Simulation summary

1. Sc2InN3 in Pmmm: r²SCAN shear modulus (Hill average) 135.8 GPa, Young's modulus (Hill average) 333.0 GPa, Poisson's ratio (Hill average) 0.226, longitudinal speed of sound in a polycrystal 8.175 km/s, transverse speed of sound in a polycrystal 4.864 km/s
2. LiYRhBi in F-43m: PET-MAD-S 1.6 (machine-learned potential) shear modulus (Hill average) 31.81 GPa, Young's modulus (Hill average) 84.84 GPa, elastic constant C11 108.4 GPa, elastic constant C12 73.10 GPa, elastic constant C44 47.21 GPa, Poisson's ratio (Hill average) 0.333
3. TaAlSn in Imma: PET-OMat-S (machine-learned potential) shear modulus (Hill average) 43.31 GPa, Young's modulus (Hill average) 112.5 GPa, highest zone-centre vibration of the computed cell 302.8 cm⁻¹, Poisson's ratio (Hill average) 0.298, longitudinal speed of sound in a polycrystal 4.388 km/s, transverse speed of sound in a polycrystal 2.352 km/s
4. Zn2Cd2SSe2Te in Amm2: PET-OMat-S+D3(BJ) (machine-learned potential) shear modulus (Hill average) 18.99 GPa, Young's modulus (Hill average) 50.91 GPa, highest zone-centre vibration of the computed cell 252.8 cm⁻¹, energy of mixing from Cd4SSe2Te and Zn4SSe2Te in the Amm2 structure 13.50 meV/atom, Poisson's ratio (Hill average) 0.340, longitudinal speed of sound in a polycrystal 3.827 km/s
5. Ag2ZnSnS3Te in Cm: PBEsol shear modulus (Hill average) 17.06 GPa, Young's modulus (Hill average) 46.58 GPa, Poisson's ratio (Hill average) 0.365, longitudinal speed of sound in a polycrystal 3.865 km/s, transverse speed of sound in a polycrystal 1.782 km/s, elastic Debye temperature 206.9 K
6. Sn2GeSe3 in P3m1: PBEsol (remark: doubtful) shear modulus (Hill average) 12.10 GPa, Young's modulus (Hill average) 33.55 GPa, elastic constant C44 8.42 GPa, Poisson's ratio (Hill average) 0.387, longitudinal speed of sound in a polycrystal 3.270 km/s, transverse speed of sound in a polycrystal 1.405 km/s
7. chalcopyrite BeSnAs2: PBEsol shear modulus (Hill average) 42.56 GPa, Young's modulus (Hill average) 105.3 GPa, elastic constant C11 106.8 GPa, elastic constant C12 48.83 GPa, elastic constant C13 45.71 GPa
8. InGa2AlSb2As2 in Amm2: PET-MAD-S 1.6 (machine-learned potential) shear modulus (Hill average) 29.97 GPa, Young's modulus (Hill average) 75.86 GPa, highest zone-centre vibration of the computed cell 328.2 cm⁻¹, energy of mixing from InGa2AlSb4 and InGa2AlAs4 in the Amm2 structure 28.21 meV/atom, Poisson's ratio (Hill average) 0.266, Vickers hardness (empirical estimate) 4.526 GPa